{"compound": "BSeF", "space_group": "P3m1", "method": "r2SCAN+rVV10", "hole mass (in the ab plane) [m_e]": 0.37, "hole mass (along c) [m_e]": 26}